crystal & space group & theory & softest optical mode frequency at q = 0 (negative if unstable) [1/cm] & mean electronic dielectric constant ε$_{∞}$ & n$_{∞}$ (orientational average) & birefringence Δn (n$_{e}$ − n$_{o}$) \\
\hline
tetragonal PbSrSn$_{2}$O$_{6}$ & #123 & PBEsol & -90.44 & 5.154 & 2.270 & -0.044 \\